At the SCAN+rVV10 level, monoclinic ZrMo2SnS8 (P2/m, monoclinic) (4 GPa) shows a mean density of states in a window of roughly ±0.4 eV centred on EF of 0.293 states/eV per atom.
At the rev-vdW-DF2 level, trigonal Zr2TiWS8 (P-3m1, trigonal) shows a mean density of states in a window of roughly ±0.4 eV centred on EF of 0.279 states/eV per atom.
According to mBEEF, trigonal FeCu3C6N6 (P-31m, trigonal) (cell parameters taken from FeAg3C6N6) has a mean density of states in a window of roughly ±0.4 eV centred on EF of 0.354 states/eV per atom, a near-EF spin polarization of -78.92 % and a maximum site-projected spin moment of 0.367 μB.
At the r²SCAN level, tetragonal ordered Sr0.5Ca0.5Se2 (P4/mmm, tetragonal) shows a mean density of states in a window of roughly ±0.4 eV centred on EF of 0.351 states/eV per atom.
At the r²SCAN level, rhombohedral In2Ga5N6Sb (R3m, rhombohedral) shows a mean density of states in a window of roughly ±0.4 eV centred on EF of 0.099 states/eV per atom.
According to vdW-DF-C09, CaAs (P-62m) has a mean density of states in a window of roughly ±0.4 eV centred on EF of 0.121 states/eV per atom.
At the BEEF-vdW level, monoclinic TiHfSn2S8 (P2/m, monoclinic) shows a mean density of states in a window of roughly ±0.4 eV centred on EF of 0.179 states/eV per atom.
According to WC, tetragonal LaCuSb2O7Cl (P4/mmm, tetragonal) (remark: doubtful: the average over energy may be far from the value at the Fermi level itself, and can even change the other way) has a mean density of states in a window of roughly ±0.4 eV centred on EF of 0.478 states/eV per atom.